Simulation summary

When orthorhombic NbIr (Pmma) is calculated with vdW-DF3-opt2, the density of electronic states g(E) within roughly 0.4 eV on either side of the Fermi level is 0.861 states/eV per atom.
We ran r2SCAN+rVV10+SOC on Ba2CuO3 (Immm) and found that its density of electronic states g(E) within roughly 0.4 eV on either side of the Fermi level is 0.125 states/eV per atom.